Computed values

vdW-DF-C09 gives In2NiAu3Sn3 [P3m1] a mean atomic volume of 22.6 Å3/atom.
PET-MAD-S 1.6 (machine-learned potential) gives antifluorite Mg2C ((001)-plane biaxial strain: -1.5%) a mean atomic volume of 13.0 Å3/atom.
SevenNet-l3i5 (machine-learned potential) predicts that Ti2Cr2C3 [C2/m] has a mean atomic volume of 10.5 Å3/atom.
MACE-MPA-0 (machine-learned potential) gives TaMoCo [P3m1] a mean atomic volume of 15.0 Å3/atom.
PET-MAD-S 1.6 (machine-learned potential) gives ordered CoGa0.75Al0.25 [R-3m] a mean atomic volume of 11.4 Å3/atom.
BEEF-vdW predicts that TiCo [Pm-3m] ((110)-plane biaxial strain: -2%) has a mean atomic volume of 13.0 Å3/atom.
SevenNet-0 (machine-learned potential) predicts that CoNi4Al5 [P3m1] (under an applied pressure of 8 GPa) has a mean atomic volume of 12.5 Å3/atom.
PET-OMat-S (machine-learned potential) predicts that ordered Hf0.5Ti2.5C2 [P3m1] (under an applied pressure of 4 GPa) has a mean atomic volume of 12.5 Å3/atom.
PBEsol predicts that MgNi8 [I4/mmm] (no spin) has a mean atomic volume of 10.9 Å3/atom.
PBEsol gives Ru3CuCo3 [R3m] a mean atomic volume of 11.9 Å3/atom.
r2SCAN gives CsUAuTe3 [Cmcm] a mean atomic volume of 36.5 Å3/atom.
HSE06 predicts that CuLuTe2 [R-3m] has a mean atomic volume of 26.2 Å3/atom.